Computed values

r²SCAN+rVV10 gives wurtzite-structure Zn0.67Mg0.33O with 4.17% cation-site occupancy by lanthanum and 2.08% charge-compensating metal-site vacancies (σ = 0, single SQS configuration, Zn29Mg16La2O48) a mean Z* of O normal to the c axis of -2.01 e and a Z*_33(O), mean, with axis 3 along c of -2.07 e. r²SCAN+rVV10 gives the band of the rock of CH3 bonded to Si (mixed with the antisymmetric Si-C stretch of CH3 bonded to Si; the 2nd highest in wavenumber of 3 such; 2 modes per cell) at the reacting site before the step O-SiMe3* + AlCl3 → O-AlCl2* + SiMe3Cl (earlier: SiMe3(NMe2) binds at O-H and loses NMe2 as HNMe2) on SiO2(101) (α-cristobalite, 4.9 single silanols/nm²) (1.6 nm² per periodic cell) (remark: such values missed their lab check in r2SCAN+rVV10) an intensity-weighted band center in the harmonic approximation of 763 1/cm and a harmonic wavenumber after deuteration (H → D) of 621 1/cm. r2SCAN predicts that the Y–Zn complex (Y_Al–Zn_Al) in sapphire (alumina) (most favourable atomic arrangement for each defect charge) (remark: not checked against measurements) has a ΔV_rel (q = +1, E_F = E_V) of 17.3 Å³ and a relaxation volume in charge state +1 with the Fermi level at the conduction band minimum of 25.2 Å³. DD-PBE0 on HSE06 geometries predicts that the Au–Mn complex (Au_Si–Mn_i) in diamond cubic silicon (Fd-3m, No. 227) (charge 0, spin 2, about Cs symmetry, nucleus: Si with 4 Si at 2.35 to 2.42 Å and 1 Mn at 2.77 Å, 2.77 Å from the atom with the most spin) (remark: sensitive to the k-mesh; the isotropic part lacks core polarization) has an isotropic ²⁹Si hyperfine parameter A_iso of -3.70 MHz and a silicon-29 dipolar hyperfine coupling constant (A∥ − A_iso)/2 of -1.16 MHz. HSE06 ΔSCF gives an O atom (bonded to 1 Si at 1.63 Å and 1 Al at 1.69 Å with an angle of 124°; 4.7 Å from the defect's centre; 0.8 Å into the amorphous SiO2 from the interface) at interstitial H (charge -1; 2.2 Å into the amorphous Al2O3 from the interface) in a stack of a-Al2O3 on a-SiO2 (remark: atoms' shifts narrowly missed their lab check; one small model of the interface; includes a wider rearrangement of the stack; includes this model's interface dipole) a ΔBE(O 1s) vs. the interior mean of defect-free amorphous Al2O3 of -0.34 eV. rev-vdW-DF2 predicts that the conversion of adsorbed SiH4 to adsorbed SiH3 plus adsorbed hydrogen on Rh(111) covered beforehand by 1.3 hfac per nm² (1.57 nm² cell, hfac: hexafluoroacetylacetonate) (remark: not checked against measurements; an adsorbed state may be short-lived; only a state on top of the layer, and a chemisorbed one may have been missed; it may split as it lands) has a ΔE_rxn (species adsorbed separately) of -2.75 eV. HSE06 ΔSCF on r²SCAN+rVV10 geometries gives a C atom (in C2H5Zn; bonded to 2 H, C and Zn) of the adsorbed product of the step ZnEt2 → ZnEt* + Et* on pristine wurtzite ZnO(10-10) (adsorbate coverage of 0.75 per nm²) (remark: its lab check passed, but had no case like this; the product may have lower forms) a C 1s binding energy (referenced to the vacuum level of the adsorbate-free surface, calibrated to one measured line) of 289.25 eV. PBEsol gives perovskite BaTiO3 with 4 La for Ba and 4 Ga for Ti in 8 formula units (one quasi-random cell, stress-free, space group Cc, pseudocubic axes a ≤ b ≤ c) (remark: not checked against measurements) a cell parameter a of 3.916 angstrom, a unit cell parameter b of 3.916 angstrom, a lattice parameter c of 3.951 angstrom, a V/f.u. of 60.60 Å³, an average bond angle at the anions bridging octahedra of 169.1 ° and a largest absolute difference between a cell angle and 90° of 0.2 °. PBEsol on HSE06 geometries predicts that K at the Ga position (K_Ga) in hexagonal gallium nitride (charge -1, spin 1/2, about Cs symmetry, nucleus: N with 3 Ga at 1.94 to 1.96 Å and 1 K at 2.33 Å, with the most spin) has an isotropic hyperfine parameter A_iso of ¹⁴N of 18.2 MHz, a ¹⁴N anisotropic hyperfine constant b (A∥ = a + 2b) of 27.5 MHz, a ¹⁴N NQCC of 1.64 MHz and a spin density integrated over the atom's Voronoi cell of 0.583 electrons. LDA on r²SCAN+rVV10 geometries predicts that a wurtzite ZnO(0001) capacitor with shorted NiAl(110) electrodes (t_FE = 8 cation layers, NiAl (CsCl type) strained to match the FE, single domain, abrupt metal/FE interfaces) (remark: not checked against measurements; carriers spilled into the film in r2SCAN+rVV10, so barriers and fields reflect a pinned band edge, not the interface) has an out-of-plane electric field E_z inside the film (negative if antiparallel to P) of 4.8 MV/cm. r²SCAN+rVV10 gives the ligand transfer F* + SiCl3(CH3) → Cl* + SiFCl2(CH3), which hands Cl to a top Sn atom (originally bonded to 6 F) on SnF4(001) surface (1.65 nm² slab cell) a Cl-Sn separation at the saddle point (bond formed in the reaction) of 2.46 angstrom, a Si-F separation at the saddle point (bond formed in the reaction) of 1.94 angstrom, a r(Si-Cl) at the TS, bond broken of 2.35 angstrom, a r(F-Sn) at the TS, bond broken of 2.09 angstrom and a lower bound on the imaginary frequency of the first-order saddle point of 108 1/cm. PBEsol on HSE06 geometries predicts that the O–Si complex (O_C–Si_C) in 4H-silicon carbide (4H polytype, charge +1, spin 1/2, on the hexagonal site of C and the quasi-cubic site of C, about Cs symmetry, nucleus: Si with 4 C at 1.86 to 1.90 Å, 3.1 Å from the atom with the most spin, mean of 2 alike) (remark: this charge is never the stable one; the isotropic part lacks core polarization) has an isotropic ²⁹Si hyperfine parameter A_iso of -18.8 MHz and a silicon-29 dipolar hyperfine coupling constant (A∥ − A_iso)/2 of -1.02 MHz. RPBE on r²SCAN geometries predicts that dissolved Ge in WN (Pm-3m) (rich limits set by the pure elements or spontaneous vacancies, ignoring other compounds) (remark: not checked against measurements) has a W-rich equilibrium activation enthalpy of interstitial diffusion, with its most stable site as the zero of energy of 4.61 eV and a N-rich equilibrium activation enthalpy of interstitial diffusion, with its most stable site as the zero of energy of 4.61 eV. ωB97M-V//ωB97X-D3(BJ) (ωB97X-V for some structures) gives the gas-phase reaction MoO2(acac)2 + cyclo[NHSiH2NHSiH2] → MoO(cyclo[NSiH2NHSiH2])(acac)2(OH) (second reactant: a molecular model of a silazane ring of two Si; surface modeled: silicon nitride; acac: acetylacetonate) (remark: not checked against measurements; a structure keeps a stray imaginary mode) an enthalpy of reaction at 298 K of 21.1 kJ mol⁻¹, a molar Gibbs energy change on reaction at 100 °C and a pressure of 1 bar of 88.1 kJ mol⁻¹, a molar Gibbs energy change on reaction at 200 °C and a pressure of 1 bar of 107.0 kJ mol⁻¹, a molar Gibbs energy change on reaction at 300 °C and a pressure of 1 bar of 125.8 kJ mol⁻¹ and a molar Gibbs energy change on reaction at 400 °C and a pressure of 1 bar of 144.7 kJ mol⁻¹. r2SCAN gives Si on one Ru site paired with F displaced from the center of a second, vacant Ru site in Ru (P6₃/mmc) (separated by 3.64 Å, their lattice sites by 4.27 Å, 3 host atoms adjacent to both, 3 Ru around F, 96-site supercell) (remark: this method missed its lab check on indium's pairs in Cu and Ag; may include binding to the vacancy beside F; the interaction reaches far, so further shells and periodic images may matter) a binding energy E_b (positive values indicate an attractive interaction) of -0.140 eV. RPBE-D3//r²SCAN+rVV10 predicts that HCOOH/m-HfO2(001) (clean surface) (coverage 0.95 per nm², reacted: split into CHO2 (on Hf) and H (on O), 1 O-H bond opened) (remark: the surface is metastable, as it has a lower form; other products may be lower) has a reaction energy for chemisorption from the gas, with reaction at the surface (negative = exothermic) of -2.49 eV. r²SCAN-D4/SMD//B3LYP-D4 predicts that the aqueous cleavage of the Ge-O bond of GeH(SiH3)2-OH (a cluster model of SiGe) by H3PO4 (3 further explicit waters, etchant at 1 mol/L, associative path) (remark: this method missed its lab check; no saddle was found, so a constrained structure stands in for it) has a Gibbs energy at 25 °C of the second transition state, where the germanium–oxygen bond breaks, referenced to infinitely separated reactants of 15.0 kJ mol⁻¹. PBEsol on rescaled r²SCAN geometries gives an isolated 0.43 nm thick (111) slab of OsAl (Pm-3m, No. 221) (5 atomic planes thick, aluminum outermost on each side) (remark: not checked against measurements) a formation energy per atom relative to the bulk compound at 0 K (chemical potential of excess atoms taken from aluminum metal) of 0.900 eV per atom and a surface energy per nominal area at 0 K (excess atoms referenced to Al metal) of 2.32 J/m2. r2SCAN predicts that an In atom (bonded to 5 O and 1 H; to 5 O without the defect; 2.04 Å from the defect) at an O vacancy holding one H (charge +1; as H on metal; the missing O was bonded to 3 In and 1 Ga; nearest metals Ga at 1.9 Å, In at 2.1 Å, In at 2.3 Å, In at 2.7 Å and In at 3.6 Å) in amorphous In-Ga-O with In:Ga = 1:2 (remark: not checked against measurements; a learned potential made the glass; without the cell's charged background, about 0.2 eV higher per unit of positive charge; with the core hole its sign may differ) has an In 1s binding energy shift without final-state effects, relative to the In average in the defect-free film of 0.48 eV and a defect-induced initial-state shift in the In 1s binding energy of the same atom of 0.42 eV. PBE0-D3(BJ) on r²SCAN+rVV10 geometries gives the reaction Ge-Ge + CH3OH → Ge-OCH3 + H-Ge of one molecule with one Ge-Ge bond in GeSe with an amorphous structure (attack on Ge bonded to 2 Se and 1 Ge at one representative 2.72 Å bond, displacing Ge bonded to 2 Se and 2 Ge at 114°, 115° and 127° to the breaking bond) (remark: the same calculation in r2SCAN+rVV10 missed its lab check on reaction energies; a learned potential made the glass; includes a lasting rearrangement of the glass) a Δ_rE relative to the infinitely separated molecule and glass, negative if exoergic of 1.25 eV. rev-vdW-DF2 predicts that the band of the symmetric N-C stretch of CH3 bonded to N (3 modes per cell) at the reacting site after the step N-H* + Hf(NMe2)4 → N-Hf(NMe2)3* + HNMe2 on β-Si3N4(0001) surface terminated with 6.0 NH2 and 6.0 NH per nm² (1.5 nm² per periodic cell) (remark: such values missed their lab check in r2SCAN+rVV10; the product may have lower forms) has an intensity-weighted band center in the harmonic approximation of 947 1/cm. HSE06 on r²SCAN geometries gives Co_i in a-SiCN:H ([H] = 21 at.%) (charge state +3, E_F at midgap, averaged over the lowest-energy site of each cell) (remark: not checked against measurements; the glass is a bond-switching model; the guest binds to a flaw of the glass in some cells; the glass settled further in some cells) a solution energy referenced to the isolated Co atom of 0.69 eV. rev-vdW-DF2 gives iPr-amd adsorbed on Al/Cu-terminated θ-CuAl2(101) (iPr-amd: N,N'-diisopropylacetamidinate) (remark: this method missed its lab check) a ΔE_form with CH4, NH3 and H2 gases as the energy reference of 5.11 eV. PBEsol predicts that the band of the symmetric Mo-O stretch of O bonded to Mo and W (one mode per cell) at the reacting site after the step MoO2Cl2 → MoO2Cl* + Cl* on clean monoclinic WO3(001) surface (1.1 nm² per periodic cell) (remark: the product may have lower forms) has a d_avg of the bonds involved in the stretching mode of 1.742 angstrom. r2SCAN predicts that substitutional Mn at the Ru site of the Σ5 (210)[001] symmetric tilt grain boundary in CsCl-type RuAl (substituted for Ru where the boundary is most open, one solute atom per 1.19 nm² of grain boundary) (remark: not checked against measurements) has an energy change on moving the solute from a substitutional site in bulk RuAl to the segregation site of -0.62 eV. optB88-vdW on rev-vdW-DF2 geometries predicts that an ordered monolayer of the thiol C11H25NS (R-SH → RS* + H*, R = 11-aminoundecyl, H* on a surface anion) on clean rutile TiO2(110) (remark: this kind of calculation missed its lab check; sensitive to the slab's thickness; at one density or more, not every molecule is bonded to the surface; at one density or more, protons moved, so the layer isn't quite the equation's product) has a surface density that minimises the energy per adsorbed molecule (2.61, 3.49 and 5.23 compared) of 2.61 molecules/nm². B3LYP-D4/C-PCM gives Si-Si bond oxidation by peracetic acid in water (Si cluster model Si(OH)3-SiH2OH) (with 3 extra water molecules treated explicitly, 1 mol L⁻¹ etchant, oxidation via a multistep mechanism) (remark: this method missed its lab check; a lower path may exist) a free energy rise between the two structures that determine the ωB97M-V barrier (25 °C) of 63.7 kJ mol⁻¹. r²SCAN+rVV10 predicts that Nb at the As position (Nb_As) in arsenic triselenide (As2Se3) (C2/m, No. 12) (4i Wyckoff site, 6 Se neighbours, mean distance 2.68 Å) has a shortest Nb–As bond length, q = -2 of 2.59 angstrom and an off-centre displacement of the Nb atom at charge -2 of 0.62 angstrom. HSE06 gives Al on Sn's site next to Ta on Sn's site in rutile SnO2 (P42/mnm) (charge +1, spin 1/2, about Cs symmetry, nucleus: O with 1 Al at 1.93 Å and 2 Sn at 2.10 Å, 2.7 Å from the atom with the most spin, mean of 2 alike) an isotropic ¹⁷O HFCC of -7.09 MHz, an electron–nuclear dipolar coupling constant T for ¹⁷O (A∥ = A_iso + 2T) of -7.83 MHz, a ¹⁷O NQCC of 5.99 MHz, a quadrupolar asymmetry parameter η_Q of 0.09, a spin density integrated over the atom's Voronoi cell of 0.043 electrons and a net s-electron spin within the atom's projector augmented-wave sphere of 0.001 electrons. HSE06 gives Nb at the Ba position (Nb_Ba) in rhombohedral barium titanate (μ_i = μ_i(pure element) for every species) (remark: a hybrid suits this metal reservoir poorly; not checked against measurements) a defect formation enthalpy with the Fermi energy at midgap of 1.29 eV, a favored charge state for the Fermi level at the gap center of 3 e, a defect formation energy at the valence band maximum (q = +3) of -4.95 eV, a defect formation energy at the valence band maximum (q = +2) of -2.40 eV and a defect formation energy at the valence band maximum (q = +1) of 1.18 eV. HSE06 on r²SCAN+rVV10 geometries predicts that N-doped tetragonal (P42/nmc) ZrO2 with N on 3.12% of anion sites and charge-compensating O vacancies on 1.56% of O sites (constrained to polar-phase (001) (ε_biaxial = +2%), own most stable orientation, Zr32O61N2 per cell) (remark: the same calculation in r2SCAN+rVV10 missed its lab check; the tetragonal cell is distorted, and is tetragonal only on average) has a ΔE relative to the polar Pca2_1 film of -42.9 meV per formula unit. HSE06 (relaxed in HSE06) predicts that H_O in a-InSnO (In:Sn = 5:1) (Fermi energy set to the CBM, with respect to ½O2 and ½H2) (remark: a learned potential made the glass; not checked against measurements; some of its traps are shallow in r2SCAN, and may ionise in a larger cell; at some sites another trap is over 1 eV lower) has a std. dev. of formation energy over sites, q = -1 of 0.77 eV.